Calculated properties

At the r2SCAN+rVV10 level, amorphous Hf20.5La15.4O64.1 (remark: a learned potential made the glass; this method failed its lab check; its conductivities tend to be low) shows a κ_AF(600 K) of 0.884 W/m-K.

At the r2SCAN+rVV10 level, amorphous As49Ge21Te20S10 (remark: a learned potential made the glass; this method failed its lab check; its conductivities tend to be low) shows a κ_AF(100 K) of 0.143 W/m-K, a κ_AF(150 K) of 0.152 W/m-K, a κ_AF(200 K) of 0.156 W/m-K, a κ_AF(250 K) of 0.158 W/m-K, a κ_AF(400 K) of 0.160 W/m-K and a κ_AF(500 K) of 0.160 W/m-K.

At the r2SCAN+rVV10 level, amorphous Ta17.5Ba10.5Al7O64.9 (remark: a learned potential made the glass; this method failed its lab check; its conductivities tend to be low) shows a κ_AF(600 K) of 0.627 W/m-K.

According to r2SCAN+rVV10, amorphous germanium-arsenic-tellurium-selenium (43 at.% Ge, 9 at.% As, 25 at.% Te and 23 at.% Se) (remark: a learned potential made the glass; this method failed its lab check; its conductivities tend to be low) has a κ_AF(100 K) of 0.152 W/m-K, a κ_AF(150 K) of 0.161 W/m-K, a κ_AF(200 K) of 0.165 W/m-K, a κ_AF(250 K) of 0.167 W/m-K, a κ_AF(400 K) of 0.169 W/m-K and a κ_AF(500 K) of 0.169 W/m-K.

At the r2SCAN+rVV10 level, amorphous arsenic-antimony-selenium (11 at.% As, 42 at.% Sb and 47 at.% Se) (remark: a learned potential made the glass; this method failed its lab check; its conductivities tend to be low) shows a κ_AF(600 K) of 0.175 W/m-K.

At the r2SCAN+rVV10 level, amorphous Sn13.2In9.7Si7.9Ga5O64.2 (remark: a learned potential made the glass; this method failed its lab check; its conductivities tend to be low) shows a κ_AF(100 K) of 0.394 W/m-K, a κ_AF(150 K) of 0.515 W/m-K, a κ_AF(200 K) of 0.596 W/m-K, a κ_AF(250 K) of 0.652 W/m-K, a κ_AF(400 K) of 0.740 W/m-K and a κ_AF(500 K) of 0.767 W/m-K.

According to r2SCAN+rVV10, amorphous Zn22.5Al10.8Ge6.5In3.5O56.8 (remark: a learned potential made the glass; this method failed its lab check; its conductivities tend to be low) has a κ_AF(100 K) of 0.428 W/m-K, a κ_AF(150 K) of 0.559 W/m-K, a κ_AF(200 K) of 0.648 W/m-K, a κ_AF(250 K) of 0.709 W/m-K, a κ_AF(400 K) of 0.808 W/m-K and a κ_AF(500 K) of 0.840 W/m-K.

At the r2SCAN+rVV10 level, amorphous germanium-tellurium-selenium (6 at.% Ge, 20 at.% Te and 74 at.% Se) (remark: a learned potential made the glass; this method failed its lab check; its conductivities tend to be low) shows a κ_AF(600 K) of 0.138 W/m-K.

According to r2SCAN+rVV10, amorphous Zn79Ga13In8 oxide (remark: a learned potential made the glass; this method failed its lab check; its conductivities tend to be low) has a κ_AF(100 K) of 0.468 W/m-K, a κ_AF(150 K) of 0.591 W/m-K, a κ_AF(200 K) of 0.671 W/m-K, a κ_AF(250 K) of 0.724 W/m-K, a κ_AF(400 K) of 0.803 W/m-K and a κ_AF(500 K) of 0.826 W/m-K.

At the r2SCAN+rVV10 level, amorphous Si10Ge6Te49Se35 (remark: a learned potential made the glass; the alloy has partly unmixed; this method failed its lab check; its conductivities tend to be low) shows a κ_AF(600 K) of 0.123 W/m-K.

According to r2SCAN+rVV10, amorphous Si18.3P7.7Al7.3O66.7 (remark: a learned potential made the glass; this method failed its lab check; its conductivities tend to be low) has a κ_AF(100 K) of 0.399 W/m-K, a κ_AF(150 K) of 0.551 W/m-K, a κ_AF(200 K) of 0.659 W/m-K, a κ_AF(250 K) of 0.738 W/m-K, a κ_AF(400 K) of 0.882 W/m-K and a κ_AF(500 K) of 0.936 W/m-K.

According to r2SCAN+rVV10, amorphous Sn70Ge30 oxide (remark: a learned potential made the glass; this method failed its lab check; its conductivities tend to be low) has a κ_AF(100 K) of 0.393 W/m-K, a κ_AF(150 K) of 0.519 W/m-K, a κ_AF(200 K) of 0.605 W/m-K, a κ_AF(250 K) of 0.665 W/m-K, a κ_AF(400 K) of 0.761 W/m-K and a κ_AF(500 K) of 0.791 W/m-K.